Q: What does r2SCAN give for La2Cu3Ga (Fmmm)?
A: The electron occupation of the 5d subshell per lanthanum atom is 2.2, the normalized first moment of the occupied La 5d projected density of states about EF is -2.17 eV, the electron occupation of the 4f subshell per lanthanum atom is 0.2, the normalized first moment of the occupied La 4f projected density of states about EF is -1.62 eV, the electron occupation of the 3d subshell per copper atom is 9.7 and the normalized first moment of the occupied Cu 3d projected density of states about EF is -3.16 eV.

Task: estimate the r²SCAN+rVV10 result for gadolinium oxybromide (GdOBr) (No. 129).
Answer: conduction-band effective mass 3.70 m_0

Task: estimate the r2SCAN result for La3Rh4Zn4 (Immm).
Answer: ⟨q_Bader⟩(La) 1.44 e, ⟨q_Bader⟩(Rh) -1.12 e and ⟨q_Bader⟩(Zn) 0.04 e

Q: What does r2SCAN give for Ra3CaPb2O6 (P-3m1)?
A: The energy above the hull (EAH) is 0.0 meV per atom, the E_coh is 4.73 eV/atom, the ρ_calc is 8.24 g/cm^3 and the DFT+SOC formation energy is -2.279 eV/atom.

Task: estimate the r2SCAN result for SrAgPuS₃ (No. 63).
Answer: volume 23.9 Å^3/atom

Task: estimate the r²SCAN+rVV10 result for Ba₂CuAuP₂ (No. 187).
Answer: electron occupation of the 5p subshell per barium atom 6.0, normalized first moment of the occupied Ba 5p projected density of states about EF -13.85 eV, electron occupation of the 3d subshell per copper atom 9.8, normalized first moment of the occupied Cu 3d projected density of states about EF -3.18 eV, electron occupation of the 5d subshell per gold atom 9.7 and normalized first moment of the occupied Au 5d projected density of states about EF -5.37 eV

Task: estimate the HSE06 result for NaCdPuCl₆ (No. 163).
Answer: calculated band-gap energy 3.68 eV

Q: What does r2SCAN give for ordered Hf₀.₅Ti₀.₅Au₃ (No. 25)?
A: The 44 component of the elastic stiffness tensor in Voigt notation is 66.3 GPa, the 55 component of the elastic stiffness tensor in Voigt notation is 45.2 GPa and the 66 component of the elastic stiffness tensor in Voigt notation is 41.3 GPa.

Q: What does r²SCAN+rVV10 give for palladium(II) fluorosulfate (PdS₂O₆F₂) (No. 147)?
A: The electron occupation of the 2p subshell per fluorine atom is 5.4 and the band center ε_2p − E_VBM of occupied F states is -5.87 eV.

Task: estimate the r2SCAN result for YAuZn2 (Cmcm).
Answer: volume-normalised absorption cross-section of a small spherical particle in water over 400–700 nm 18 μm²/μm³ and volume-normalised absorption cross-section of a small spherical particle in water over 700–1350 nm 5.9 μm²/μm³

Task: estimate the r2SCAN result for Mg₂HfZn₃ (No. 123).
Answer: shear modulus 45.7 GPa, tensile modulus 114 GPa, ν 0.24, ρ_calc 6.78 g/cm^3, incompressibility K 73.8 GPa and elastic anisotropy (universal index) 1.5

Q: What does r²SCAN+rVV10 give for Ba₂TaS₄ (No. 139)?
A: The net magnetization is 0.00 μB/atom.

Q: What does r2SCAN give for Ni6GaAl5 (Cmmm)?
A: The ⟨q_Bader⟩(Ni) is -1.59 e, the ⟨q_Bader⟩(Ga) is 0.18 e and the ⟨q_Bader⟩(Al) is 1.88 e.

Task: estimate the r²SCAN with spin–orbit coupling result for ordered BaSe₀.₂S₀.₈ (No. 71).
Answer: valence-band spin splitting 0.00 meV, valence-band spin-splitting coefficient α 0.00 eV Å, SOC-induced conduction-band spin splitting 0.00 meV and conduction-band spin-splitting coefficient α 0.00 eV Å

Task: estimate the r²SCAN+rVV10 result for Zr2Te3 (P21/m) (remark: metallic, and in good metals electrons carry most of the heat).
Answer: bulk/shear modulus ratio 1.60, longitudinal sound velocity vL 3.67 km/s, speed of sound (transverse waves) 2.14 km/s, mean sound velocity vm 2.38 km/s, Debye characteristic temperature 232 K and theoretical minimum κL 0.47 W/(m·K)

Q: What does r2SCAN give for BaPdO(AsO4) (C2/c)?
A: The bulk/shear modulus ratio is 2.75, the longitudinal sound velocity vL is 4.30 km/s, the speed of sound (transverse waves) is 2.13 km/s, the mean sound velocity vm is 2.39 km/s, the Debye characteristic temperature is 286 K and the theoretical minimum κL is 0.77 W/(m·K).